DFT results

Calculations on the etch step (*Ge)2(*GeH)SiH + HCl(g) → (*Ge)2SiHCl + *GeH2 (HCl breaking the Si-Ge dimer bond; Ge in place of three of the site's Si neighbours) on silicon (100)-(2×1) with a single hydrogen on each dimer atom (surface unit cell of 1.18 nm²) with r2SCAN+rVV10 yield a length of the Si–Cl bond formed in the reaction, in the product geometry of 2.07 Å and a length of the Ge–H bond formed in the reaction, in the product geometry of 1.52 Å.
Calculations on LiPd (P-6m2) (r2SCAN structure) with HSE06 yield a ⟨v_F⟩ of 11.7 ×10⁵ m/s.
Calculations on SiCl2N(CH3)2(a) → SiClN(CH3)2(a) + Cl(a) on CoSi(100)-Co/Si with r2SCAN+rVV10//rev-vdW-DF2 (remark: the same calculation in rev-vdW-DF2 missed its lab check; the slab's lower magnetic state isn't used) yield an E_TS − E_IS, with the adsorbed reactant as initial state of 0.54 eV.
With r2SCAN ΔSCF on HSE06 geometries, we obtain for the mean line of the regular Ga atoms inside the In0.5Ga0.5As in a stack of Al2O3 on As-terminated In0.5Ga0.5As(001) (remark: one small model of the interface; the alloy is an ordered stand-in) an offset of the In0.5Ga0.5As-VBM-referenced Ga 2p binding energy from the vacuum-referenced value for GaCl3 vapor of -9.34 eV.
Calculations on the gas-phase dissociative ionization e⁻ + SiH3(SiMe3) → SiH2(SiMe3) + H⁺ + 2 e⁻ with ωB97M-V//ωB97X-D3(BJ) (remark: not checked against measurements) yield a 0 K thermochemical threshold energy of 17.22 eV.
Calculations on the surface reaction CH3CH2CH* → CH3CH2C* + H* on the Si-terminated IrSi(011) surface (axes b < a < c) with rev-vdW-DF2 (remark: this method missed its lab check) yield an E_TS − E_IS, with the adsorbed reactant as initial state of 1.12 eV.
Calculations on the ligand transfer F* + SiCl2(CH3)2 → Cl* + SiFCl(CH3)2, which hands Cl to the added Hf atom (originally bonded to 6 F) on HfF4(100) with one added HfF4 unit (1.52 nm² cell) with rev-vdW-DF2//r2SCAN+rVV10 (remark: r2SCAN+rVV10 missed its lab check on barriers) yield a reaction barrier with respect to the adsorbed reactant of 0.65 eV, an energy of the transition state relative to the isolated reactants of 0.09 eV, an E_TS − E_products(ads) of 0.88 eV and an overall energy barrier, desorption included (largest energy rise from any state to any later state) of 0.65 eV.
With PBEsol on r2SCAN geometries, we obtain for the model's 10 Ti atoms bonded to three N and one O in the electrode in a stack of monoclinic HfO2(001) sandwiched between TiN(111) electrodes (remark: atoms' shifts narrowly missed their lab check; one small model of the interface) an avg. Ti 2p ΔBE (initial state, vs. electrode-interior avg.) of -0.46 eV, a Ti 2p ΔBE (initial state, min) vs. the electrode-interior average of -0.75 eV and a maximum initial-state Ti 2p core-level shift relative to the mean line inside the electrode of -0.34 eV.